Calculated properties

- cluster of 6 Al atoms on a MoTe2 monolayer, without surface reaction: r2SCAN+rVV10 (remark: this method missed its lab check) E(heaped or upright) − E(flat-lying) -0.79 eV
- rhombohedral Bi2Te3, Cd on the Bi site, at the chemical-potential limit giving the lowest formation energy, Δμ(Cd) = -1.03 eV, Δμ(Bi) = -0.67 eV (elemental references): r2SCAN+rVV10 with HSE06 band edges (remark: not checked against measurements) E_f(q = +1, EF = E_VBM) 1.40 eV, E_f(q = -1, EF = E_VBM) 0.69 eV, E_form (EF at midgap) 0.27 eV